* CsMgBr3 in P63/mmc, (10-10) surface, 19.6 Å film: PBEsol calculated direct gap E$_g$,dir 4.176 eV
* MgBeZnTe$_3$ in #156, (11$\bar{2}$0) face, 10.6 Å thick layer: HISS+SOC calculated direct gap E$_g$,dir 3.090 eV
* ordered Cd$_{0.6}$Zn$_{0.4}$S$_{0.4}$Te$_{0.6}$ in #44, (100) face, 6.4 Å thick layer: HISS calculated direct gap E$_g$,dir 2.113 eV
* ZnSnPSb in #9, (010) face, 12.7 Å thick layer: vdW-DF-C09 calculated direct gap E$_g$,dir 0.782 eV